[DD-PBE0 on HSE06 geometries] monoclinic HfO2 (P21/c), substitutional vanadium on the hafnium site, charge +2, spin 1/2, about C1 symmetry, nucleus: O with 3 Hf at 2.14 to 2.20 Å and 1 O at 2.44 Å, with the most spin (remark: a lower, rearranged state exists): isotropic hyperfine interaction with the oxygen-17 nucleus = -46.1 MHz, ¹⁷O anisotropic hfi parameter (A∥ − a)/2 = -115 MHz, quadrupolar coupling constant χ of oxygen-17 = -12.0 MHz, Voronoi spin population of the atom = 0.735 electrons